DFT results

formula & space group & theory & MLIP-relaxed volume [Å³/atom] & MLIP formation energy (MLIP-relaxed structures) [eV per atom] & energy relative to competing phases from a machine-learning potential at its own optimized geometries [meV/atom] \\
\hline
Pd₅Te₄ & I4/m & the learned potential PET-MAD, at its own relaxed structure and not DFT's & 21.77 & -0.343 & 56 \\